{"formula": "BSF", "sg": "Amm2", "xc": "rVV10", "remark": "without LO-TO splitting", "maximum zone-center phonon frequency (no LO-TO splitting) [cm^-1]": 1289}
{"formula": "GaAl2P3", "sg": "C222", "xc": "DFT-PBEsol", "formation energy [eV/atom]": -0.52}
{"formula": "K2PtS2", "sg": "Immm", "case": "+2% biaxial strain in the (010) plane", "xc": "DFT-PBEsol", "calculated Eg [eV]": 1.12}
{"formula": "BaTiP2", "sg": "C2/m", "xc": "DFT-r2SCAN", "V/N [Å^3/atom]": 22.8}
{"formula": "monoclinic Mg2ZrTaN4", "sg": "P2/m", "xc": "vdW-DF-cx", "DOS near EF (about ±0.2 eV) [states/eV per atom]": 0.205}
{"formula": "hexagonal CuAlS2", "sg": "P63/mmc", "xc": "DFT-r2SCAN", "lattice parameter a [Å]": 3.538, "unit cell dimension c [Å]": 13.66, "D_calc [g/cm^3]": 3.470, "mean nearest-neighbour (NN) spacing [Å]": 2.202, "minimum first-shell distance around S [Å]": 2.132, "first-shell S bond distance (max.) [Å]": 2.132, "expt.": "CuAlS2 (chalcopyrite, I-42d): density 3.47 g/cm³"}
{"formula": "orthorhombic Zr6Ta3IrRh2", "sg": "Cmmm", "xc": "BEEF-vdW", "V/N [Å^3/atom]": 19.2}
{"formula": "Mg2In", "sg": "P-62m", "xc": "DFT-HSE06", "remark": "doubtful: it includes the strain energy of another functional's geometry", "formation energy [eV/atom]": -0.12}
{"formula": "zinc-blende BeS", "xc": "MACE-MPA-0 (machine-learned potential)", "V/N [Å^3/atom]": 14.4}
{"formula": "orthorhombic Mg2GeO4", "sg": "Cmc21", "xc": "DFT-r2SCAN", "D_calc [g/cm^3]": 4.689, "mean nearest-neighbour (NN) spacing [Å]": 1.925, "lattice parameter a [Å]": 2.858, "cell parameter along the b axis [Å]": 9.587, "unit cell dimension c [Å]": 9.578, "average nearest-neighbor distance at the 6-coordinate Ge site [Å]": 1.919, "expt.": "Mg2GeO4 (olivine, Pnma): density 4.04 g/cm³"}
{"formula": "Al4ZrTiO10", "sg": "Amm2", "xc": "MACE-MPA-0 (machine-learned potential)", "Hill-averaged shear modulus GH [GPa]": 72.31, "isotropic Young's modulus in the Voigt–Reuss–Hill (VRH) scheme [GPa]": 189.0, "polycrystalline Poisson's ratio ν (Hill average)": 0.307, "polycrystalline longitudinal sound velocity [km/s]": 8.233, "shear sound speed (polycrystalline) [km/s]": 4.345, "Debye characteristic temperature from elastic data [K]": 649.7}
{"formula": "monoclinic V2Pd", "sg": "C2/m", "xc": "DFT-PBEsol", "DOS near EF (about ±0.4 eV) [states/eV per atom]": 1.025}